First-principles data

Crystal	Symmetry	Functional	Remark	Result
ordered Hf0.75Ti0.25O2	No. 121	GW (G0W0 from PBE)	-	calculated electronic band gap 5.35 eV
MgCrO4	I41/amd	HSE06	-	calculated direct band gap 3.165 eV
Al2PAs	P3m1	PBE	without LO-TO splitting	top zone-centre optical mode 428 1/cm
potassium bromide (K2Br3)	No. 167	PBEsol	-	electronic DOS in a window of about ±0.2 eV centered on the Fermi energy 1.014 states/eV per atom